layered hexagonal (held flat) Al0.67Sc0.33N with Mg on 2.08% of the cation sites and Hf on 2.08% of the cation sites (stress-free, one quasi-random Al30Sc16HfMgN48 cell) was studied in HSE06 on r2SCAN+rVV10 geometries (remark: not checked against measurements), where its energy relative to the wurtzite-type (B4) structure equals 61.1 meV per formula unit.
Within transition-state theory on optB88-vdW//r2SCAN+rVV10, the reaction Hf(NMe2)4 → C8H23HfN4* + H* (by C-H scission; Hf(NMe2)4 = tetrakis(dimethylamido)hafnium) at a full inhibitor layer of butylphosphonic acid (bound by BuPO3H2 → PC4H10O3* + ½ H2; 5.9 per nm²) on Mo (110), bare (1.54 nm² periodic slab, gas held at 10 Pa) (remark: not checked against measurements; a surface atom is drawn up, over an unknown barrier; from a constrained structure, not a true saddle; its electronic state is in doubt; the final products' energy is unknown; the inhibitors move aside, over an unknown barrier; with estimated vibrations) is found to have a log₁₀ of the net reaction rate per surface site (s⁻¹) at 150 °C, side reactions ignored of -114.1, a log₁₀ of the net reaction rate per surface site (s⁻¹) at 250 °C, side reactions ignored of -93.5 and a log₁₀ of the net reaction rate per surface site (s⁻¹) at 350 °C, side reactions ignored of -79.4.
The P_C-Cᵢ associate in 4H-silicon carbide (P6₃mc, #186) (4H polytype, charge -1, on the C site with 4 Si at 1.88 to 1.90 Å, atom: C with 1 C at 1.47 Å and 3 Si at 1.70 to 1.93 Å, part of the defect) was studied in PBEsol ΔSCF on r2SCAN geometries (remark: such values missed their lab check; less sure, as charge may have moved towards the hole), where its C 1s core-level binding energy shift relative to the average over C sites in the perfect crystal equals -2.09 eV.
Within HSE06 on r2SCAN+rVV10 geometries, a free-standing (100) film of 6 cation layers cut from antipolar orthorhombic (Pbca) HfO2 (indexed on a 10.0 × 5.2 × 5.0 Å cell, with 2 HCl taken up on each face per 26 Å² cell) (remark: not checked against measurements; sensitive to the arrangement of H; the k-mesh can miss a band edge) is found to have an ionization energy averaged over both surfaces of 8.61 eV, a χ (mean of both faces) of 3.49 eV and a calculated band gap E_g (counting any surface states) of 5.12 eV.
The reaction Zn* + Cl* + CH4(g) → Zn(CH3)* + HCl(g) at a top Zn atom (originally bonded to 4 Cl) on (100) face of ZnCl₂ in the δ phase (1.82 nm² supercell) was studied in HSE06-D3(BJ)//r2SCAN+rVV10 (remark: not checked against measurements; a state may be metastable), where its ligand-uptake reaction energy equals 2.21 eV.
GaCl adsorbed on α-cristobalite SiO2(101) with 4.9 single silanols per nm² (coverage 0.61 per nm², intact) was studied in r2SCAN+rVV10, where its shortest bond length between an Ga atom of the adsorbate and an O atom of the surface equals 2.51 Å, its shortest H···Cl hydrogen-bond distance (surface O-H donor) equals 2.05 Å and its maximum change in Ga–Cl bond length upon adsorption equals 0.147 Å.
Oᵢ migration in tantalum mononitride (TaN) (P-6m2, #187) was studied in r2SCAN meta-GGA (remark: not checked against measurements; a lower path may have been missed), where its E_m along [001] (no ZPE) equals 4.23 eV and its ZPE-corrected diffusion barrier along [001] equals 4.18 eV.
Within detailed balance with unit sticking on RPBE//rev-vdW-DF2, AlI adsorbed on Al/Co-terminated CoAl(110) (remark: the same calculation in rev-vdW-DF2 missed its lab check on binding energies) is found to have a log10 k_des(200 °C) in s⁻¹ of -11.3, a log10 k_des(300 °C) in s⁻¹ of -6.5 and a log10 k_des(400 °C) in s⁻¹ of -3.2.
A Ga atom (neighbours O at 1.87, 1.88, 1.93, 1.98 and 2.02 Å; nearest metal Ga at 2.82 Å; 2.64 Å from the defect) at interstitial H (charge +1; as a hydroxyl; nearest metals Ga at 2.5 Å, Ga at 2.6 Å, Ga at 2.9 Å, Ga at 3.0 Å and Ga at 3.3 Å) in am-Ga₂O₃ was studied in r2SCAN meta-GGA (remark: such values missed their lab check; a learned potential made the glass), where its nuclear quadrupole coupling constant C_Q of ⁷¹Ga equals -13.5 MHz and its η_Q equals 0.09.
The γ-line for a rigid shift of 1/2[11-1] on the (112) plane of ruthenium monosilicide (RuSi) (Pm-3m, #221) was studied in r2SCAN meta-GGA (remark: not checked against measurements; the energy rises all the way to the end), where its unstable SFE with out-of-plane relaxation only equals 1884 mJ/m² and its u_max/u_slip on the γ-line, with relaxation only perpendicular to the slip plane equals 1.
Within r2SCAN+rVV10, polar o-ZrO₂ co-doped on the cation sublattice with Al (6.25%) and Ta (6.25%) ((001) film, 0% epitaxial strain, one Zr₂₈Al₂Ta₂O₆₄ SQS supercell) is found to have a mean Z* of Al of 3.46 e, a mean Z* of Zr of 5.35 e, a mean Z* of Ta of 6.24 e and a mean Z* of O of -2.65 e.
Within r2SCAN ΔSCF on r2SCAN+rVV10 geometries, a surface Ru atom (bonded to 6 Al and 4 Ru, and to Cl of the adsorbate; 0.1 Å above the adsorbate-free surface's top heavy atom) beside reacted HCl (split into Cl (on Al and Ru) and H (on Ru)) on bare RuAl(110) (coverage 1.00 per nm²) (remark: its lab check passed, but had no case like this; its calibration, in a metal, may not carry over; other products may be lower) is found to have an E_B(Ru 3d5/2) (E_F = 0, calibrated to one experimental line) of 278.67 eV.
Interstitial N next to interstitial N in wurtzite AlN (P63mc) (charge +2, atom: N with 2 N at 1.28 to 1.37 Å and 1 Al at 1.87 Å, part of the defect) was studied in r2SCAN meta-GGA, where its QTAIM atomic charge of N in the ground state equals -0.40 e and its shift in the QTAIM atomic charge of N from its value in the defect-free crystal equals 2.00 e.
scandium-doped wurtzite AlN (33.3% of cation sites) (zero external stress, random alloy modelled by one Al₃₂Sc₁₆N₄₈ SQS) was studied in DFT-LDA (remark: the same calculation in HSE06 missed its lab check), where its calculated band gap E_g (counting any defect levels) equals 3.14 eV.
Within r2SCAN meta-GGA, an In atom (with a share of the trapped electrons; neighbours O at 2.26, 2.41, 2.52 and 2.54 Å; nearest metal In at 3.18 Å; 2.66 Å from the defect) at interstitial H (charge -1; as a hydroxyl; nearest metals Zn at 2.6 Å, In at 2.7 Å, In at 2.7 Å, In at 2.7 Å and In at 2.9 Å) in amorphous InGaZnO₄ generated with a cooling rate of 270 K/ps (remark: a learned potential made the glass; it may ionize in a larger cell; metals trap two of the electrons, and in HSE06 such forms are almost never as stable as charge +1) is found to have an increase in s-electron count within the atomic sphere relative to the same atom without the defect of 0.35.
A Ga atom (bonded to 4 O; 3.89 Å from the defect) at an O vacancy (charge 0; the missing O was bonded to 2 In and 1 Ga; nearest metals In at 1.7 Å, In at 2.3 Å, Ga at 2.4 Å, Ga at 3.1 Å and Zn at 3.5 Å) in amorphous In-Ga-Zn-O (In:Ga:Zn = 3:1:2) was studied in LAK on r2SCAN geometries (remark: such values missed their lab check; a learned potential made the glass; it may ionize in a larger cell), where its nuclear quadrupole coupling constant C_Q of ⁷¹Ga equals 18.8 MHz.
the metathesis reaction SiHCl₃ + SiH(CH₃)₃ → SiH₂Cl₂ + SiCl(CH₃)₃ in the gas phase was studied in ωB97X-D3(BJ), where its Si–Cl bond distance (reacting bond, first reactant) equals 2.03 Å, its Mayer bond order in reactant 1 of the Si–Cl bond involved in the reaction equals 1.22, its Hirshfeld stockholder charge of the first reactant's silicon atom equals 0.35 e, its length of the silicon–hydrogen bond that reacts in the second reactant equals 1.49 Å, its Mayer bond order of the second reactant's reacting silicon–hydrogen bond equals 0.94 and its q_Hirshfeld(Si) in reactant 2 equals 0.36 e.
Within a collision-limit estimate on PBE0-D3(BJ), the gas-phase reaction CoF3 → CoF2 + F (remark: not checked against measurements) is found to have a common logarithm of an upper bound on the high-pressure-limit rate constant in s⁻¹ at 200 °C of -15.8, a common logarithm of an upper bound on the high-pressure-limit rate constant in s⁻¹ at 300 °C of -10.2 and a common logarithm of an upper bound on the high-pressure-limit rate constant in s⁻¹ at 400 °C of -6.3.
Within rev-vdW-DF2, adsorbed CH₂CHCHCH on Ru(0001) is found to have a net Bader charge of the adsorbate of -0.56 e, a ΔΦ_ads at an area of 1.02 nm² per adsorbate of -0.67 eV and a highest unscaled harmonic adsorbate frequency ω_max of 3078 cm-1.
Interstitial Cu in zinc-blende AlAs (F-43m) was studied in DD-RSH-CAM + a hydrogenic model with r2SCAN's band mass (remark: a lower state may be missing; less sure for a partly filled d or f shell; this method missed its lab check), where its (0/1+) thermodynamic transition level above the valence band edge equals 2.19 eV and its donor ionization energy (0/1+) equals 0.04 eV.
Ti-substituted Pca2₁ HfO₂, 6.25% of cation sites ((111) film, 0% epitaxial strain, one Hf₃₀Ti₂O₆₄ SQS supercell) was studied in r2SCAN meta-GGA (remark: not checked against measurements), where its a-axis lattice constant equals 5.244 Å, its lattice constant b equals 5.009 Å and its cell parameter c equals 5.043 Å.
Within optB88-vdW//rev-vdW-DF2, H2O adsorbed on Ni(111) (remark: the same calculation in rev-vdW-DF2 missed its lab check on binding energies) is found to have a harmonic Gibbs free energy of adsorption at 10 Pa and 200 °C of 0.57 eV, a harmonic Gibbs free energy of adsorption at 10 Pa and 300 °C of 0.77 eV and a harmonic Gibbs free energy of adsorption at 10 Pa and 400 °C of 0.97 eV.
Ta-doped polar orthorhombic (Pca2_1) HfO₂ with Ta on 12.5% of the cation sites and compensating vacancies on 3.12% of the cation sites (zero pressure, single Hf₂₇Ta₄O₆₄ SQS realization, uniform (no nucleation or domain walls) switching through the tetragonal phase) was studied in r2SCAN+rVV10 (remark: not checked against measurements; the tetragonal structure is distorted), where its energy barrier to polarisation reversal, ΔE_b equals 74.9 meV per formula unit, its energy of the switched state relative to the initial state, with the dopant sites unchanged equals 3.6 meV per formula unit and its spontaneous polarization P_s (half the switched charge along c) equals 56.1 μC/cm2.
B20 cobalt monosilicide (r2SCAN-optimized geometry) was studied in r2SCAN + Boltzmann transport with a constant mean free path (remark: this method missed its lab check; may not be converged; the bands' parts of the mean Hall coefficient nearly cancel, so unequal scattering could change even its sign), where its normal Hall coefficient at 295 K (low field, negative for n-type conduction) equals -17.3 ×10⁻¹⁰ m³/C.